[r2SCAN+U] F7 Li1 Mn2 (space group No. 15): ΔHf = -2.87 eV atom⁻¹
[DFT (r2SCAN)] Ga8 Ni1 Zr2 (space group No. 123): ΔHf = -0.45 eV atom⁻¹
[r2SCAN+rVV10] bismuth sulphide (space group No. 15): ΔHf = -0.36 eV atom⁻¹; vs measured: Bi2S3 (orthorhombic, Pnma): formation enthalpy -143.1 kJ/mol (298 K)
[DFT (r2SCAN)] Al1 Si1 Tc1 (space group No. 129): ΔHf = -0.68 eV atom⁻¹